DFT results

Formula & Symmetry & Theory & Magnetic-ion contribution to the states at the poorer edge of the DMFT gap (0 if there is no gap or a wide band sets it) [%] \\
\hline
Y6Co13Cu5 & Amm2 & r2SCAN+DMFT at 600 K with a fixed double counting & 0.00 \\